a (010)-oriented Co3Si surface (#63) (3.7 Å slab) was studied in HSE, where its calculated VBM–CBM gap equals 0.00 eV. In the lab, bulk Co3Si (phase not stated) shows a band gap of 0 eV (metallic, no gap).
Within HSEsol, a (010)-oriented Ga2S3 surface (#8) (7.3 Å slab) (remark: doubtful: the cells may differ in a second way, such as a distortion that only some of them made, so their differences needn't come from the stated change) is found to have a calculated VBM–CBM gap of 3.48 eV. Measurements on bulk Ga2S3 (Cc) find a band gap of 3.2 eV.